compound  system  method  remark  result
gas-phase protolysis TaH3Cp2 + N2H4 → TaH2(NH2NH)Cp2 + H2  -  PBE0-D3(BJ)//ωB97X-D3(BJ)  the same calculation in ωB97M-V missed its lab check on transition metals' reaction enthalpies  ΔH of reaction at 298 K 20.6 kJ/mol
gas-phase addition W((CH3)3CN)2(N(CH3)2)2 + H2 → WH((CH3)3CNH)((CH3)3CN)(N(CH3)2)2  -  PBE0-D3(BJ)//ωB97X-D3(BJ)  not checked against measurements  ΔH of reaction at 298 K 17.7 kJ/mol
gas-phase protolysis PtH(MeCp)(CH3)2 + H2 → PtH2(MeCp)(CH3) + CH4  -  r2SCAN-D4//ωB97X-D3(BJ)  the same calculation in ωB97M-V missed its lab check on transition metals' reaction enthalpies  ΔH of reaction at 298 K -76.2 kJ/mol
gas-phase silylation Hf(N(CH3)2)3Cp + Si2H6 → Hf(N(CH3)2)2(SiH3)Cp + SiH3N(CH3)2  -  PBE0-D3(BJ)//ωB97X-D3(BJ)  not checked against measurements  ΔH of reaction at 298 K 24.7 kJ/mol
gas-phase abstraction Ru(acac)3 + OH → Ru(CH3C(O)CHC(CH2)O)(acac)2 + H2O  acac: acetylacetonate  ωB97M-V//ωB97X-D3(BJ)  this method missed its lab check on transition metals' reaction enthalpies  ΔH of reaction at 298 K -99.0 kJ/mol; Gibbs free energy of the products relative to the reactants at 100 °C and 1 bar -100.7 kJ/mol; Gibbs free energy of the products relative to the reactants at 200 °C and 1 bar -101.4 kJ/mol; Gibbs free energy of the products relative to the reactants at 300 °C and 1 bar -102.1 kJ/mol; Gibbs free energy of the products relative to the reactants at 400 °C and 1 bar -102.9 kJ/mol
the gas-phase ligand exchange Ga(C2H5)3 + GeH4 → GaH(C2H5)2 + GeH3CH2CH3  -  PW6B95-D3(BJ)//ωB97X-D3(BJ)  not checked against measurements  ΔH of reaction at 298 K -0.4 kJ/mol
gas-phase proton-transfer reaction TiF₄ + CH₃SH → Ti(CH₃S)F₃ + HF  -  PBE0-D3(BJ)//ωB97X-D3(BJ)  the same calculation in ωB97M-V missed its lab check on transition metals' reaction enthalpies  ΔH of reaction at 298 K 73.9 kJ/mol
gas-phase protolysis Rh(hfac)(CO)2 + HN(CH3)2 → Rh(N(CH3)2)(CO)2 + Hhfac  Hhfac: hexafluoroacetylacetone (enol), hfac: hexafluoroacetylacetonate  ωB97M-V//ωB97X-D3(BJ)  this method missed its lab check on transition metals' reaction enthalpies  ΔH of reaction at 298 K 159.7 kJ/mol; Gibbs free energy of the products relative to the reactants at 100 °C and 1 bar 148.3 kJ/mol; Gibbs free energy of the products relative to the reactants at 200 °C and 1 bar 145.2 kJ/mol; Gibbs free energy of the products relative to the reactants at 300 °C and 1 bar 142.0 kJ/mol; Gibbs free energy of the products relative to the reactants at 400 °C and 1 bar 138.9 kJ/mol
gas-phase oxidative addition Ru(tmm)(CO)2 + Cl2 → Ru(tmm)Cl2(CO)2  tmm: trimethylenemethane  PBE0-D3(BJ)//ωB97X-D3(BJ)  the same calculation in ωB97M-V missed its lab check on transition metals' reaction enthalpies; a species has a lower, rearranged form  ΔH of reaction at 298 K -175.8 kJ/mol
the gas-phase ligand exchange W(CH3)3F3 + Al(CH3)3 → W(CH3)4F2 + Al(CH3)2F  -  PW6B95-D3(BJ)//ωB97X-D3(BJ)  not checked against measurements  ΔH of reaction at 298 K -48.9 kJ/mol
the gas-phase protolysis Hf(NH2)3Cl + NH3 → Hf(NH2)4 + HCl  -  PW6B95-D3(BJ)//ωB97X-D3(BJ)  the same calculation in ωB97M-V missed its lab check on transition metals' reaction enthalpies  ΔH of reaction at 298 K 113.2 kJ/mol
homogeneous gas reaction in which InH(CH₃)₂ and BH₃ swap ligands to yield InH₂(CH₃) and BH₂CH₃  -  ωB97M-V//ωB97X-D3(BJ)  not checked against measurements  ΔH of reaction at 298 K -37.1 kJ/mol; Gibbs free energy of the products relative to the reactants at 100 °C and 1 bar -43.8 kJ/mol; Gibbs free energy of the products relative to the reactants at 200 °C and 1 bar -46.0 kJ/mol; Gibbs free energy of the products relative to the reactants at 300 °C and 1 bar -48.2 kJ/mol; Gibbs free energy of the products relative to the reactants at 400 °C and 1 bar -50.5 kJ/mol
gas-phase abstraction Pt(MeCp)(CH3)3 + F → Pt(MeCp)(CH2)(CH3)2 + HF  -  PW6B95-D3(BJ)//ωB97X-D3(BJ)  the same calculation in ωB97M-V missed its lab check on transition metals' reaction enthalpies  ΔH of reaction at 298 K -145.2 kJ/mol
gas-phase proton-transfer reaction B(CH₃)₃ + N₂H₄ → B(CH₃)₂(NHNH₂) + CH₄  -  r2SCAN-D4//ωB97X-D3(BJ)  -  ΔH of reaction at 298 K -139.5 kJ/mol
the gas-phase abstraction Nb(CH3O)5 + CH3 → Nb(CH3O)4(HCHO) + CH4  -  ωB97M-V//ωB97X-D3(BJ)  this method missed its lab check on transition metals' reaction enthalpies  ΔH of reaction at 298 K -52.1 kJ/mol; Gibbs free energy of the products relative to the reactants at 100 °C and 1 bar -52.2 kJ/mol; Gibbs free energy of the products relative to the reactants at 200 °C and 1 bar -52.1 kJ/mol; Gibbs free energy of the products relative to the reactants at 300 °C and 1 bar -52.0 kJ/mol; Gibbs free energy of the products relative to the reactants at 400 °C and 1 bar -51.9 kJ/mol
gas-phase oxidative addition Rh(acac)(cod) + CH₃CH₂I → Rh(C₂H₅)(acac)(cod)I  acac: acetylacetonate, cod: 1,5-cyclooctadiene  ωB97M-V//ωB97X-D3(BJ)  this method missed its lab check on transition metals' reaction enthalpies  ΔH of reaction at 298 K 3.6 kJ/mol; Gibbs free energy of the products relative to the reactants at 100 °C and 1 bar 73.5 kJ/mol; Gibbs free energy of the products relative to the reactants at 200 °C and 1 bar 92.5 kJ/mol; Gibbs free energy of the products relative to the reactants at 300 °C and 1 bar 111.4 kJ/mol; Gibbs free energy of the products relative to the reactants at 400 °C and 1 bar 130.2 kJ/mol